First-principles data

| compound | space group | case | theory | remark | ¹³⁹La isotropic hyperfine coupling constant [MHz] | axial component T of the ¹³⁹La A-tensor (A∥ = a_iso + 2T) [MHz] |
|---|---|---|---|---|---|---|
| hexagonal lanthana | P3̄m1 | La-site vacancy, charge -2, spin 1/2, about Cs symmetry, nucleus: La with 7 O at 2.29 to 2.93 Å, 4.86 Å from the atom with the most spin | r²SCAN on HSE06 geometries | this charge is never the stable one; the state is in doubt; the isotropic part lacks core polarization | 39.4 | 18.1 |